Computed values

- La2Ag3Ga in No. 8: r2SCAN+SOC density of states N(E) averaged over approximately E_F ± 0.2 eV 0.655 states/eV per atom
- CoPd3 in No. 123: DFT-PBEsol density of states N(E) averaged over approximately E_F ± 0.2 eV 1.027 states/eV per atom, spin polarization around the Fermi energy -53.69 %, maximum atom-resolved spin moment 2.060 μB; vs experiment: CoPd3 (phase not stated): ordered moment 2 μB (for Co, neutron diffraction)
- LaZrPd2Sb2 in No. 164: DFT (r2SCAN) (remark: doubtful: the average over energy may be far from the value at the Fermi level itself, and can even change the other way) density of states N(E) averaged over approximately E_F ± 0.2 eV 0.513 states/eV per atom
- ordered BaZn0.5Cd0.5 in No. 225: MS2 density of states N(E) averaged over approximately E_F ± 0.2 eV 0.757 states/eV per atom, ⟨v_F⟩ 4.894 10⁵ m/s
- ZrHf2CN2 in Imm2: DFT (LDA) density of states N(E) averaged over approximately E_F ± 0.2 eV 0.269 states/eV per atom
- LiGaSn in No. 69: BEEF-vdW (remark: doubtful: it relaxed to a cell whose proportions differ from the given one's by over 8%) density of states N(E) averaged over approximately E_F ± 0.2 eV 0.369 states/eV per atom
- Ra2YMoO6 in No. 225, ε_biax = +1.5% in the (001) plane, all other strains zero: r2SCAN+rVV10 density of states N(E) averaged over approximately E_F ± 0.2 eV 0.403 states/eV per atom, strain-induced change in total energy 7.558 meV atom⁻¹, mean in-plane stress σ_∥ (positive = tensile) 5.092 GPa
- Zr2PdAu3Al2 in No. 156: r2SCAN+SOC density of states N(E) averaged over approximately E_F ± 0.2 eV 0.499 states/eV per atom
- HfTaTi2N4 in Pmmm: r2SCAN+D3(BJ)-ATM density of states N(E) averaged over approximately E_F ± 0.2 eV 0.398 states/eV per atom
- CrB-type niobium monoboride in No. 63, (010) biaxial strain, ε = +3%: optB86b-vdW density of states N(E) averaged over approximately E_F ± 0.2 eV 0.235 states/eV per atom, ⟨v_F⟩ 5.453 10⁵ m/s, strain-induced change in total energy 37.07 meV atom⁻¹, mean in-plane stress σ_∥ (positive = tensile) 16.48 GPa
- ordered Hf0.5Zr0.5N in No. 194: optPBE-vdW density of states N(E) averaged over approximately E_F ± 0.2 eV 0.092 states/eV per atom
- TiRhCuGa in No. 216, (111) biaxial strain, ε = +1.2%: hybrid DFT (HSE06) density of states N(E) averaged over approximately E_F ± 0.2 eV 0.617 states/eV per atom, ⟨v_F⟩ 3.814 10⁵ m/s, strain-induced change in total energy 3.492 meV atom⁻¹, mean in-plane stress σ_∥ (positive = tensile) 3.464 GPa
- Hf2CoP in No. 38: DFT-PBEsol density of states N(E) averaged over approximately E_F ± 0.2 eV 0.977 states/eV per atom, ⟨v_F⟩ 2.474 10⁵ m/s, G_VRH 84.84 GPa, Young's modulus (Voigt–Reuss–Hill average) 220.0 GPa, ħω_p (directional average) 3.461 eV, bulk resistivity × MFP, directional mean 11.38 10⁻¹⁶ Ω m²
- A7 antimony, +2.25% [1-100]/[0001] shear strain: DFT (r2SCAN) density of states N(E) averaged over approximately E_F ± 0.2 eV 0.053 states/eV per atom, strain-induced change in total energy 1.444 meV atom⁻¹, shear stress component 0.633 GPa
- Pd5In in No. 123: DFT-PBEsol density of states N(E) averaged over approximately E_F ± 0.2 eV 0.933 states/eV per atom, ħω_p (directional average) 5.174 eV, ω_p (basal plane) 5.073 eV, ħω_p,c 5.370 eV, bulk resistivity × MFP, directional mean 8.791 10⁻¹⁶ Ω m², in-plane ρ_0 × λ (⊥ c) 8.345 10⁻¹⁶ Ω m²
- Co2AgAl in No. 156: hybrid DFT (HSE06) density of states N(E) averaged over approximately E_F ± 0.2 eV 0.188 states/eV per atom, spin polarization around the Fermi energy -5.61 %, maximum atom-resolved spin moment 2.342 μB
- Ti3Mo3Si4 in No. 38: hybrid DFT (HSE06) density of states N(E) averaged over approximately E_F ± 0.2 eV 0.512 states/eV per atom
- MgCu4Te2Se3 in No. 1: hybrid DFT (HSE06) density of states N(E) averaged over approximately E_F ± 0.2 eV 0.511 states/eV per atom
- ScHfIr2 in Cmmm: optB88-vdW density of states N(E) averaged over approximately E_F ± 0.2 eV 0.533 states/eV per atom, ⟨v_F⟩ 5.118 10⁵ m/s
- Ti2MnFeRu4 in No. 139: DFT (r2SCAN) density of states N(E) averaged over approximately E_F ± 0.2 eV 0.546 states/eV per atom, spin polarization around the Fermi energy 64.42 %, maximum atom-resolved spin moment 3.550 μB
- V2Cr3 in I4/mmm, +0.5% biaxial strain in the (110) plane: hybrid DFT (HSE06) density of states N(E) averaged over approximately E_F ± 0.2 eV 0.529 states/eV per atom, strain-induced change in total energy 0.490 meV atom⁻¹, mean in-plane stress σ_∥ (positive = tensile) 1.453 GPa
- Co2HfGa in P4/mmm, +3% biaxial strain in the (001) plane: DFT-PBEsol density of states N(E) averaged over approximately E_F ± 0.2 eV 0.568 states/eV per atom, ⟨v_F⟩ 3.246 10⁵ m/s, spin polarization around the Fermi energy 30.32 %, maximum atom-resolved spin moment 0.394 μB, strain-induced change in total energy 6.266 meV atom⁻¹, mean in-plane stress σ_∥ (positive = tensile) 2.710 GPa
- ZrTiNi in P4/nmm, on the lattice of ZrTiPd: DFT-PBEsol density of states N(E) averaged over approximately E_F ± 0.2 eV 1.142 states/eV per atom
- LaRhAs in No. 109: hybrid DFT (HSE06) density of states N(E) averaged over approximately E_F ± 0.2 eV 0.407 states/eV per atom